Fe at the Cu(111)/TaN(0001) coincidence interface with Ta-terminated WC-type TaN (ground-state solute site, one solute per 0.66 nm² of interface, lattice-matched at 4:3 surface cells with a 30° twist, TaN strained by -0.6% and -0.6%) was studied in r²SCAN (remark: an idealized interface, with no sites tried inside the TaN), where its minimum Fe-Cu distance from the solute equals 2.38 Å, its minimum Fe-Ta distance from the solute equals 2.50 Å, its atoms-in-molecules (AIM) charge of the Fe solute atom equals 0.16 e, its magnetic moment of the Fe solute (Hirshfeld) equals 2.74 μB and its V_Voronoi of the Fe solute equals 12.7 Å^3.